Calculated properties

Crystal, Space group, Case, Theory, Remark, Result
AlClI2* → AlClI* + I* on Al/Co-terminated CoAl(110), -, -, harmonic transition-state theory on optB88-vdW//rev-vdW-DF2, the same calculation in rev-vdW-DF2 missed its lab check on barriers, common logarithm of the reaction probability per molecule striking the surface from the gas at 300 °C 0.0
low quartz (silica), -, "carbon–oxygen defect pair (C_Si–O_i), charge 0, C1 symmetry, local vibrational mode: the 5th highest of 5, in a phonon gap", r²SCAN, "its lab check passed, but had no case like this; may lie within the host's longitudinal optical band", change in harmonic wavenumber when the defect's carbon-12 atom is replaced by carbon-13 -2.8 cm^-1; ν_harm(¹⁸O) − ν_harm(¹⁶O) for isotopic substitution of the defect O -4.8 cm^-1
silicon-I, -, "vanadium interstitial, μ_tot(q = +2) = 3 μB, μ_tot(q = +1) = 4 μB", r²SCAN, this level is far from its measurements, generalised configuration coordinate offset ΔQ between the +2 and +1 charge states 0.40 amu^½ Å; maximum atomic displacement between charge states +2 and +1 0.02 Å
HCOOH(ads) → COOH(ads) + H(ads) on Ir(111) at a F precoverage of 11.6 nm⁻², -, surface cell area 1.03 nm², r2SCAN+rVV10//rev-vdW-DF2, not checked against measurements, "reaction energy relative to isolated adsorbed species, without coadsorbate interactions -0.33 eV"
gas-phase dissociation ZrCl2(OtBu) → ZrCl2 + OtBu, -, -, ωB97M-V//ωB97X-D3(BJ), not checked against measurements, dissociation energy at 0 K 5.40 eV
Pb adatom on a free-standing 1H-WSe2 monolayer containing a single top-layer Se vacancy, -, "adsorption from the upper side, 80 sheet atoms per supercell", r2SCAN+rVV10, -, HOMO energy relative to the vacuum level on the atom's side -4.92 eV; LUMO energy relative to the vacuum level on the atom's side -4.34 eV
peroxide O-O bond arising from self-trapping of holes (net charge +2) in amorphous In-Ga-Zn-O with [In]:[Ga]:[Zn] = 4:2:3, -, "on atoms near (within a few Å of) an O site of the highest valence state, which started with In bonds of 2.10, 2.11 and 2.17 Å and one Zn bond of 2.34 Å", HISS, "a learned potential made the glass; not checked against measurements, and a related check on crystals missed; one site in one model", E_CBM - E(2+/0) 2.00 eV; E(2+/0) - E_VBM 1.32 eV
gas-phase dissociative electron attachment e⁻ + SbMe2(NCO) → SbMe(NCO)⁻ + CH3, -, -, B2GP-PLYP-D3(BJ)//ωB97X-D3(BJ), not checked against measurements, thermodynamic threshold (T = 0 K) 0.99 eV
Si at the Al site in the (111)-oriented Al3Sc/TiN coincidence-lattice interface with N-terminated TiN, -, "one solute atom per 0.87 nm², with TiN strained -3.4% and -3.4% to fit a 1:4 surface-cell match at 0° rotation", r²SCAN, "not checked against measurements; an idealized interface, with no sites tried inside the TiN; the conductor would break within itself first", "free-surface segregation energy from a substitutional site in bulk Al3Sc (negative if bound), solute on the Al3Sc fracture surface -0.57 eV"
O vacancy decorated with 2 H atoms close to the a-Al2O3/bixbyite-In2O3(001) interface, -, "4.7 Å inside the bixbyite In2O3 layer, measured from interface 1", r²SCAN, one site in one model; not checked against measurements, "total binding energy with respect to 2 isolated H atoms (positive = stable), with the charge state held at +2 5.21 eV; binding energy (positive if bound) relative to 2 free H atoms (Fermi level at the CBM of bixbyite In2O3) 5.21 eV"
wurtzite GaN with Yb on 8.33% of the cation sites, -, "stress-free, one quasi-random Ga44Yb4N48 cell, lowest unconstrained path found for polarization reversal in 48 formula units", GGA-PBEsol, not checked against measurements, energy barrier for polarization reversal 97.4 meV per formula unit
interstitial Ga in porous organosilicate glass (SiCOH) (methyl:Si ratio 2:3), -, "q = 0, average of the lowest-energy sites of the cells", DD-PBE0 on r2SCAN geometries, not checked against measurements; the glass is a bond-switching model, solution energy with a gas-phase Ga atom as reference -0.19 eV
gas-phase dissociative ionization e⁻ + Hf(NMe2)2(OH)2 → Hf(NMe2)2(OH) + OH⁺ + 2 e⁻, -, -, B2GP-PLYP-D3(BJ)//ωB97X-D3(BJ), not checked against measurements, thermodynamic threshold (T = 0 K) 18.67 eV
"Ru(0001), with a quarter layer of O in hcp hollows (2×2)", -, "surface Ru atom (bonded to 9 Ru, and to C of the adsorbate; 1.1 Å below the adsorbate-free surface's top heavy atom) beside reacted W(CO)6 (split into C5O5W (on Ru) and CO (on Ru)), coverage 0.99 per nm²", r2SCAN ΔSCF on r2SCAN+rVV10 geometries, "its lab check passed, but had no case like this; other products may be lower", "Ru 3d5/2 binding energy (referenced to the Fermi level, calibrated to one measured line) 279.80 eV; Ru 3d5/2 chemical shift referenced to the substrate's own Ru 3d5/2 line -0.19 eV; initial-state contribution to the Ru 3d5/2 core-level shift relative to the substrate peak -0.32 eV; core-hole screening contribution to the Ru 3d5/2 BE shift relative to the substrate signal 0.13 eV"
NiZnSb, "F-43m, No. 216", "(111) single crystal, transport along [10-1], fully diffuse surface scattering (p = 0)", r2SCAN + a Boltzmann size-effect model, not checked against measurements; its bulk resistivity comes from a calculation that missed its lab check, square-wire resistivity at 295 K and 5 nm linewidth 29.6 μΩ cm; square-wire resistivity at 295 K and 10 nm linewidth 18.4 μΩ cm; square-wire resistivity at 295 K and 20 nm linewidth 12.8 μΩ cm
Al-substituted wurtzite Ga0.75Sc0.25N (33.3% cation-site substitution), -, "stress-free, single Ga20Al16Sc12N48 special quasirandom structure, collective polarization reversal through the hexagonal-BN-like intermediate", LDA, not checked against measurements, "energy barrier for polarization reversal 179.5 meV per formula unit; energy of the switched state relative to the initial state, with the dopant sites unchanged 2.3 meV per formula unit"
atomic F on Rh(211), -, -, detailed balance with unit sticking on rev-vdW-DF2, this method missed its lab check on binding energies, log10 k_des(200 °C) in s⁻¹ -30.9; log10 k_des(300 °C) in s⁻¹ -23.0; log10 k_des(400 °C) in s⁻¹ -17.5
the aqueous cleavage of the Ge-Sn bond of GeH3-SnH3 (a cluster model of GeSn) by HF, -, "3 further explicit waters, etchant at 1 mol/L, direct path with no adduct", LC-ωPBE-D3(BJ)/SMD//B3LYP-D4, this method missed its lab check, "Gibbs energy change ΔG for forming the prereaction complex from the separated reactants at 25 °C 28.9 kJ mol⁻¹; Gibbs energy of the first transition state relative to the separated reactants (Ge-F forms, Ge-Sn breaks and 2 H transfers, 25 °C) 152.8 kJ/mol; G_rel of the intermediate after bond scission and attachment of a new group to the center (25 °C, reference: separated reactants) 154.4 kJ mol⁻¹; Gibbs free energy change from the isolated reactants to the second transition state (involving 2 H transfers) at 25 °C 152.6 kJ mol⁻¹; ΔG_PC relative to isolated reactants (T = 25 °C) 43.7 kJ mol⁻¹"
gaseous HfCp(NMe2)3, -, name: (cyclopentadienyl)tris(dimethylamido)hafnium, binary-encounter-Bethe (BEB) theory on Hartree-Fock orbitals with an ωB97M-V threshold, not checked against measurements; Hartree-Fock's electronic state may differ from DFT's, "rate coefficient for ionization by electron impact (Maxwell–Boltzmann distribution, k_BT_e = 2 eV) 1.6e-15 m³/s; rate coefficient for ionization by electron impact (Maxwell–Boltzmann distribution, k_BT_e = 3 eV) 9.8e-15 m³/s; rate coefficient for ionization by electron impact (Maxwell–Boltzmann distribution, k_BT_e = 5 eV) 5.5e-14 m³/s; rate coefficient for ionization by electron impact (Maxwell–Boltzmann distribution, k_BT_e = 10 eV) 2.7e-13 m³/s"
clean AlN(10-10) surface, -, "N atom (in C4H13N2Si; bonded to 2 C and Si) of reacted SiH(NMe2)3 (split into C4H13N2Si (on Al and N) and C2H6N (on Al)), adsorbed at a surface density of 1.08 × 10¹⁴ per cm²", r2SCAN on r2SCAN+rVV10 geometries, other products may be lower, "ground-state Bader charge of N -1.56 e; final-state Bader charge of N, including the core-hole charge -1.34 e; Bader electrons gained by the adsorbate upon core-hole creation (overestimates the charge transfer) 0.16"
"gallium zinc oxide (amorphous, 1 Ga per 2 Zn)", -, "O atom (neighbours Ga at 1.86 Å (which has 4 O), Zn at 2.01 Å (3 O), Zn at 2.05 Å (4 O), Zn at 2.15 Å (4 O); 2.57 Å from the defect) at an O vacancy holding one H (charge -1; as H on metal; the missing O was bonded to 1 Ga and 3 Zn; nearest metals Zn at 1.5 Å, Zn at 1.6 Å, Zn at 1.8 Å, Zn at 2.0 Å and Zn at 3.3 Å)", r2SCAN ΔSCF, "not checked against measurements; a learned potential made the glass; metals trap two of the electrons, and in HSE06 such forms are almost never as stable as charge +1; without the cell's charged background, about 0.2 eV higher per unit of positive charge", ΔE_B(O 1s) with respect to the pristine-film O average 0.15 eV
"HfO2 in the polar orthorhombic Pca2_1 structure with Al replacing 3.12% and Gd replacing 3.12% of the cations, charge-balanced by vacancies on 1.56% of the O sites", -, "fully relaxed Hf30AlGdO63 supercell, one special quasi-random structure", HSE, not checked against measurements, cell parameter a 5.260 Å; lattice parameter b 5.045 Å; c-axis length 5.082 Å
bulk Si (Fd-3m) containing Ga_Si defects at a site fraction of 0.463% (2.3×10²⁰ cm⁻³), -, "regularly spaced neutral dopants, constrained to the pristine r2SCAN cell, no SO coupling", TASK on r2SCAN geometries, the same calculation in HSE06 missed its lab check, hole Drude effective mass 0.313 m_0; bare free-carrier plasmon energy 1.00 eV
N dangling bond (backed by three Ga) with added H near the interface of SiO2 on the polar faces of Al0.25Ga0.75N, -, "1.1 Å inside Al0.25Ga0.75N from interface 2, SiO2/Al0.25Ga0.75N on the (000-1) N face", HSE, one site in one model; a lower structure may be missing; this method missed its lab check, Fermi level position above the Al0.25Ga0.75N VBM where the stable charge state changes between +1 and 0 0.39 eV
the gas-phase ion-pair formation e⁻ + SiF(OMe)2 → SiF(OMe)⁻ + OCH3⁺ (rearranged) + e⁻, -, -, ωB97M-V//ωB97X-D3(BJ), not checked against measurements, thermodynamic threshold (T = 0 K) 9.87 eV
Cl substituting for Ru at the coincidence interface of RuAl(110) with N-terminated TiN(111), -, "one solute atom per 1.64 nm², matched at 13:21 surface cells, rotated by 11.3°, TiN strained by 1.7% and -1.2%", GGA-PBEsol, "not checked against measurements; an idealized interface, with no sites tried inside the TiN", "minimum segregation energy over all sites, relative to a substitutional site in bulk RuAl (negative if bound) -1.95 eV"
atomic H adsorbed on bare monoclinic WO3(001), -, adsorbate surface density 0.92 × 10¹⁸ m⁻², rev-vdW-DF2//r2SCAN+rVV10, "not checked against measurements; the gap nearly closes, so it's sensitive to the cell and method", "adsorption energy, negative when adsorption is favourable -2.85 eV; adsorption energy using one-half the total energy of free H2 as the zero -0.42 eV"
AlSb (aluminum antimonide), "F-43m, No. 216", chromium-on-aluminum substitution (CrAl), r2SCAN+rVV10 with HSE06 band edges, this method missed its lab check, most positive stable charge 1 e; q_min (lowest stable charge state) -2 e
4-atom magnesium nucleus on the clean α-Al2O3(0001) surface, -, most stable three-dimensional or standing geometry, r2SCAN+rVV10, -, minimum Mg–Mg distance within the cluster 2.93 Å; d_min to surface O 1.98 Å; total Hirshfeld spin moment of the cluster 0.3 μ_B; cluster/support interaction energy with the isolated cluster kept at its adsorbed geometry (positive for attraction) 6.60 eV
4H-silicon carbide, -, "niobium-on-carbon substitution (NbC), Wyckoff 2a site, 4-fold coordinated by Si, mean neighbour distance 1.89 Å", r²SCAN, the spin is unsure, "no. of unpaired e⁻ (charge +2) 1; no. of unpaired e⁻ (charge +1) 0.0; no. of unpaired e⁻ (charge 0) 1; no. of unpaired e⁻ (charge -1) 0.0; Nb site-projected magnetic moment inside the PAW augmentation sphere, defect charge +2 0.60 μ_B"
tetragonal (P42/nmc) ZrO2 with uncompensated O vacancies on 3.12% of the O sites, -, "Zr32O62 supercell in its lowest-energy orientation, clamped to the -2% biaxially strained (001) plane of the polar phase", r²SCAN, not checked against measurements, "pseudocubic lattice parameter, shortest axis 4.972 Å; intermediate axis length of the pseudocubic unit cell 5.127 Å; max(a_pc, b_pc, c_pc) 5.177 Å"
"gallium zinc oxide (amorphous, 5 Ga per 1 Zn)", -, "Ga atom (neighbours O at 1.87, 1.87, 1.94 and 1.95 Å; H at 1.68 Å; nearest metal Ga at 2.83 Å; 1.68 Å from the defect) at an O vacancy holding two H (charge 0; as two H on metals; the missing O was bonded to 2 Ga and 2 Zn; nearest metals Zn at 1.8 Å, Ga at 2.0 Å, Ga at 2.1 Å, Zn at 2.3 Å and Ga at 3.3 Å)", LAK on r2SCAN geometries, such values missed their lab check; a learned potential made the glass, ⁷¹Ga C_Q 14.5 MHz; asymmetry parameter η of the electric field gradient tensor 0.43